Calculated properties

Calculations on P6₃/mmc BN(0001) on an I4/mmm Bi₂O₂Te(112) substrate with r²SCAN+rVV10 with HSE06 band edges yield a valence band offset ΔEv (positive if lower in the substrate) of -2.57 eV and a conduction band offset ΔEc (positive if lower in the substrate) of 2.74 eV. Calculations on P-3m1 ZrS2(0001) on C2/c BiVO4(110) with r²SCAN+rVV10 yield a W_sep of 0.264 J/m^2, a closest atomic contact across the interface of 2.99 Å and a dipole potential step across the interface of 0.0392 eV. Calculations on a Cmcm HfGe₂(001)/C2/c Nb₂O₅(100) stack with r²SCAN+rVV10 (remark: this method failed a lab check: work of separation) yield a W_sep of 1.14 J/m^2. Calculations on an Im3̄m Li(100)/Pm3̄m SrHg(100) stack, lattice match 2 with r²SCAN+rVV10 yield a W_sep of 1.41 J/m^2, a closest atomic contact across the interface of 2.51 Å and a contact potential difference Φ(film) − Φ(substrate) of -0.810 eV.